Calculated properties

1. α-cristobalite SiO2(101) with 4.9 single silanols per nm², band of the Hf-N stretch of NH bonded to Hf and N (mixed with the skeletal bend at NH bonded to Hf and N; one mode per cell) at the reacting site after the step O-HfCl3* + N2H4 → O-HfCl2(NHNH2)* + HCl (earlier: HfCl4 binds at O-H and loses Cl as HCl), 1.6 nm² cell: GGA-PBEsol (remark: not checked against measurements; another conformer than in r2SCAN+rVV10; the product may have lower forms) infrared intensity per cell for polarization perpendicular to the surface 2.2 km/mol